Computed values

r2SCAN with HSE06 band edges gives Ga on the Cu site in monoclinic Be1 Cu1 Ga1 Se3 [Cm] (remark: further charges may be stable) a number of unpaired electrons in the +2 charge state of 0.00, a number of unpaired electrons in the +1 charge state of 1 and a number of unpaired electrons in the 0 charge state of 0.00.
r2SCAN with HSE06 band edges predicts that a Mn dopant on a Ti site in monoclinic O6 Si2 Ti1 [C2/c] (remark: further charges may be stable) has a (−/2−) thermodynamic transition level above the valence band edge of 4.59 eV and a (−/2−) thermodynamic transition level below the conduction band edge of 0.63 eV.
PBE0 gives a Ga dopant on a Sn site adjacent to an Al dopant on a Sn site in rutile SnO2 (remark: the host may rearrange around Al_Sn–Ga_Sn(0)) a metastable (0/−) thermodynamic transition level above the valence band edge of 1.16 eV.
HSE06 predicts that an interstitial Li atom adjacent to the Si vacancy in low quartz (SiO2) (remark: the atom fills the vacancy; v_Si–Li_i(-3) may not be converged) has a total magnetic moment in charge state -3 of 0 Bohr magnetons.
HSE06 gives the (10-11) surface of hexagonal Ga1 N5 Sr6 [P6_3/mcm] (top layer half a layer of GaN, then Sr, from the bulk band edges) an ionization potential (IP) of 2.9 eV.
r2SCAN predicts that the (100) surface of tetragonal Au3 Ge1 Sr1 [P4/nmm] (top layer half a layer of SrAuGe, then 2 Au) has a surface energy γ of 0.7 J/m².
r2SCAN+rVV10 gives the (110) surface of cubic K3Sb [Fm-3m] (ending in K3Sb over K3Sb) a Sb surface-atom displacement along the outward normal, referenced to the slab center of -0.21 Å.
r2SCAN+rVV10 with HSE06 band edges gives a Tb dopant on a Te site in vacancy-ordered double perovskite Cs2TeI6 (atomic chemical potentials pinned by the products of host decomposition) (remark: further charges may be stable) a formation energy (EF = Eg/2) of 0.59 eV.
r2SCAN with HSE06 band edges gives a Ba dopant on a K site in tetragonal F1 K3 O4 Se1 [I4/mcm] (4a position (0, 0, 0.25), optimal growth conditions for forming this defect) (remark: further charges may be stable) a formation energy (EF = Eg/2) of -0.49 eV.
r2SCAN gives the (001) surface of triclinic Gd5 O24 Y11 [P1] (top layer YO2, then Y2O2, from the bulk band edges) an ionization potential (IP) of 5.1 eV.
HSE06 gives an Y dopant on a Zr site adjacent to a Cl dopant on an O site in monoclinic ZrO2 (remark: the host may rearrange around Cl_O–Y_Zr(+2); the host may rearrange around Cl_O(+3)) an Eb for Cl_O^{3+} + Y_Zr^{-} → (Cl_O–Y_Zr)^{2+} (energy released on pairing) of 0.85 eV.
r2SCAN with HSE06 band edges gives an O dopant on a P site in cubic ordered In0.75Ga0.25P [P-43m] a full width at half maximum of the emission band at 300 K for hole capture at charge 0 of 0.27 eV.
r2SCAN+rVV10 with HSE06 band edges predicts that the Cs vacancy in orthorhombic Cl9 Cs5 Nb2 S4 [Immm] (Wyckoff position 2a (0, 0, 0)) (remark: further charges may be stable) has a no-phonon line energy for electron trapping by the defect in charge state 0 of 1.73 eV, a dFC (electron capture, initial charge state 0) of 0.53 eV, an average phonon energy for electron capture in charge state 0 of 32 meV, a lower limit of the Huang-Rhys parameter for electron capture at q = 0 of 16.3, a classical activation energy for non-radiative electron capture by a centre of charge 0 of 0.68 eV and a PL peak position for radiative electron capture by the 0 charge state of 1.20 eV.
r2SCAN+rVV10 predicts that rhombohedral Se4 Sn3 [R-3m] has a vertical distance between the top and bottom atoms of a layer of 10.16 Å, a single-layer strain on separation from the parent crystal of -0.3 %, a bulk interlayer spacing of 13.06 Å and a shortest interlayer contact of 3.73 Å.
r2SCAN+rVV10 with HSE06 band edges predicts that the Si vacancy in monoclinic Ag2 Cd1 Se2 Si1 Te2 [C2] has a (2+/0) thermodynamic transition level above the valence band edge of 0.35 eV, a (2+/0) thermodynamic transition level below the conduction band edge of 0.98 eV, a (−/2−) thermodynamic transition level above the valence band edge of 1.06 eV and a (−/2−) thermodynamic transition level below the conduction band edge of 0.27 eV.
r2SCAN with HSE06 band edges predicts that an interstitial Ta atom in zinc-blende GaAs [F-43m] has a full width at half maximum of the emission band at 300 K for hole capture at charge +1 of 0.26 eV.